Compound  Space group  Theory  Result
CdAlSbS  Pca21  the study of doping limits (r²SCAN, against HSE06's band edges)  E$_{pin}$(p-type) − E$_{VBM}$ 0.55 eV; n-type Fermi-level pinning position below the conduction band edge 0.36 eV
TiSn$_4$O$_{10}$ (titanium tin oxide)  No. 113  the study of doping limits (r²SCAN, against HSE06's band edges)  E$_{pin}$(p-type) − E$_{VBM}$ 1.54 eV; n-type Fermi-level pinning position below the conduction band edge -0.85 eV
PbSnTe$_2$ (lead tin telluride)  No. 123  the study of doping limits (r²SCAN+rVV10, against HSE06's band edges)  E$_{pin}$(p-type) − E$_{VBM}$ -0.83 eV; n-type Fermi-level pinning position below the conduction band edge 0.38 eV
Ag$_2$CdSiTe$_4$  No. 82  the study of doping limits (r²SCAN+rVV10, against HSE06's band edges)  E$_{pin}$(p-type) − E$_{VBM}$ 0.19 eV; n-type Fermi-level pinning position below the conduction band edge 0.77 eV; lower of the n-type and p-type doping limits 0.19 eV
Y2WO6  P2/c  the study of doping limits (r²SCAN, against HSE06's band edges)  E$_{pin}$(p-type) − E$_{VBM}$ 1.49 eV
Ge$_4$As$_2$Te$_7$  No. 166  the study of doping limits (r²SCAN+rVV10, against HSE06's band edges)  E$_{pin}$(p-type) − E$_{VBM}$ -0.18 eV
ZnAlSbTe  No. 156  the study of doping limits (r²SCAN+rVV10, against HSE06's band edges)  E$_{pin}$(p-type) − E$_{VBM}$ 0.22 eV; n-type Fermi-level pinning position below the conduction band edge 0.91 eV
orthorhombic Y$_2$TiO$_5$  -  the study of doping limits (r²SCAN, against HSE06's band edges)  E$_{pin}$(p-type) − E$_{VBM}$ 1.39 eV
Na$_2$HfSe$_3$ (sodium hafnium selenide)  No. 12  the study of doping limits (r²SCAN+rVV10, against HSE06's band edges)  E$_{pin}$(p-type) − E$_{VBM}$ -0.01 eV; n-type Fermi-level pinning position below the conduction band edge -0.22 eV
Ruddlesden-Popper Ba$_2$SnO$_4$  -  the study of doping limits (r²SCAN, against HSE06's band edges)  E$_{pin}$(p-type) − E$_{VBM}$ 0.82 eV; n-type Fermi-level pinning position below the conduction band edge 0.04 eV
KCdB$_3$O$_6$  No. 15  the study of doping limits (r²SCAN, against HSE06's band edges)  E$_{pin}$(p-type) − E$_{VBM}$ 1.74 eV
ordered Mg$_{0.5}$Zn$_{0.5}$SnAsP  No. 5  the study of doping limits (r²SCAN, against HSE06's band edges)  E$_{pin}$(p-type) − E$_{VBM}$ 0.39 eV; n-type Fermi-level pinning position below the conduction band edge -0.14 eV
CuHgInTe$_3$ (copper mercury indium telluride)  No. 122  the study of doping limits (r²SCAN+rVV10, against HSE06's band edges)  E$_{pin}$(p-type) − E$_{VBM}$ -0.01 eV; n-type Fermi-level pinning position below the conduction band edge 0.203 eV
Y$_3$InO$_6$ (yttrium indium oxide)  No. 206  the study of doping limits (r²SCAN, against HSE06's band edges)  E$_{pin}$(p-type) − E$_{VBM}$ 0.79 eV; n-type Fermi-level pinning position below the conduction band edge 0.02 eV; lower of the n-type and p-type doping limits 0.02 eV
SnSiO$_3$  No. 13  the study of doping limits (r²SCAN, against HSE06's band edges)  E$_{pin}$(p-type) − E$_{VBM}$ 0.67 eV
SiSe  No. 51  the study of doping limits (r²SCAN+rVV10, against HSE06's band edges)  E$_{pin}$(p-type) − E$_{VBM}$ -1.57 eV